Computed values

Crystal; Symmetry; System; Theory; Remark; Result
GaAl7N8; Cm; interstitial Ta, an ordered alloy; DFT (r2SCAN); the guest may have taken a host atom's site; Bader charge of the Ta atom in charge state +4 2.12 e
ZnInGaO4; R3m; Ta on Zn's site; DFT (r2SCAN); -; Bader charge of the Ta atom in charge state +3 2.91 e
monoclinic ZrO2; P2_1/c, no. 14; tantalum-for-zirconium substitution; DFT (r2SCAN); -; Bader charge of the Ta atom in charge state +1 3.04 e
hafnium zirconium oxide (HfZrO4); P-1, no. 2; tantalum interstitial, an ordered alloy; DFT (r2SCAN); this charge state isn't settled; Bader charge of the Ta atom in charge state +3 2.30 e
alpha-TeO2; -; tantalum-for-tellurium substitution; DFT (r2SCAN); -; "Bader charge of the Ta atom in charge state +1 2.94 e; Bader charge of the Ta atom in charge state -1 3.00 e"
ScAl7N8; Cm; interstitial Ta, an ordered alloy; DFT (r2SCAN); -; "Bader charge of the Ta atom in charge state +5 2.51 e; Bader charge of the Ta atom in charge state +4 2.14 e; Bader charge of the Ta atom in charge state +3 1.63 e; Bader charge of the Ta atom in charge state 0 0.20 e; Bader charge of the Ta atom in charge state -2 -0.16 e"
zinc oxide (ZnO); -; tantalum interstitial; DFT (r2SCAN); this charge state isn't settled; Bader charge of the Ta atom in charge state +5 3.00 e
tetragonal perovskite TiPbO3; -; tantalum interstitial; DFT (r2SCAN); "the guest may have taken a host atom's site; this charge state isn't settled"; "Bader charge of the Ta atom in charge state +5 2.99 e; Bader charge of the Ta atom in charge state +4 2.97 e; Bader charge of the Ta atom in charge state +2 2.90 e"